First-principles data

When Ti substituting for Zr in HfZrSi2S2 (P4mm) (1 in 4) is calculated with PBEsol, the computed energy of the lowest unoccupied state relative to the highest occupied state is 0.000 eV.

We ran LDA on a neutral Zn interstitial in CdZnO2 (R3m) (28-atom cell) and found that its computed energy of the lowest unoccupied state relative to the highest occupied state is 0.000 eV.

We ran HSE06 on In at the Hf position in TiHf2S6 (P-3m1) (doped with 25% indium) (remark: doubtful: the moment doesn't fit the electron count, so bands are partly filled on this k-mesh) and found that its computed energy of the lowest unoccupied state relative to the highest occupied state is 0.000 eV, its total spin magnetic moment of the cell is 0.750 Bohr magnetons and its highest spin magnetic moment among all atomic sites is 0.273 Bohr magnetons.

We ran AM05 on AlSn6Si14Ge21 (Cm) and found that its computed energy of the lowest unoccupied state relative to the highest occupied state is 0.000 eV.

When Ga substituting for Hg (next to 4 S) in Cd4Hg2S3Se3 (P3m1) (25% Ga) is calculated with PBEsol+D3(BJ), the computed energy of the lowest unoccupied state relative to the highest occupied state is 0.000 eV.

When In at the Mg position (site 2 of 3) in SnMgO2 (Pm) (substituted fraction x = 1/6) is calculated with optB86b-vdW, the computed energy of the lowest unoccupied state relative to the highest occupied state is 0.000 eV.

We ran rVV10 on the neutral H interstitial in indium monoarsenide (P3m1) (+2% biaxial strain in the (0001) plane, 36-atom supercell) and found that its computed energy of the lowest unoccupied state relative to the highest occupied state is 0.000 eV.

When neutral Ga on the In site (site 2 of 2) in GaIn2As3 (P3m1) (24-site supercell) is calculated with r2SCAN, the computed energy of the lowest unoccupied state relative to the highest occupied state is 0.047 eV.

When the neutral Cu interstitial in In2GeSiO7 (Cm) (33-site supercell) is calculated with LDA, the computed energy of the lowest unoccupied state relative to the highest occupied state is 0.000 eV.

We ran HSE06 on P at the S position (site 2 of 3) in Zn5CdS3Se3 (P3m1) (substituted fraction x = 1/9) and found that its computed energy of the lowest unoccupied state relative to the highest occupied state is 0.000 eV.

We ran PBEsol on Sb at the Te position (site 1 of 4) in ordered CdSe0.2Te0.8 (R3m) (doped with 8.33% antimony) and found that its computed energy of the lowest unoccupied state relative to the highest occupied state is 0.000 eV.

When a neutral Te vacancy in bismuth tellurium chloride (P63mc) (+1.6% biaxial strain in the (0001) plane of the ordered structure, 24-atom supercell) is calculated with PBEsol+D3, the computed energy of the lowest unoccupied state relative to the highest occupied state is 0.638 eV.